Simulation summary

free-standing Hf0.5Zr0.5O2 slab (parent phase: polar orthorhombic Pca21, orientation: (111), cation layers: 5), polar c axis, layer-by-layer Hf/Zr ordering, 3 adsorbed NH3 per face per 45 Å² surface unit cell | r2SCAN+rVV10 (remark: not checked against measurements; the lowest empty level may be a vacuum state; sensitive to the arrangement of H; the k-mesh can miss a band edge) | electron affinity (polarization's positive face): 0.58 eV | electron affinity (polarization's negative face): 1.92 eV | computed band gap (counting any surface states): 2.48 eV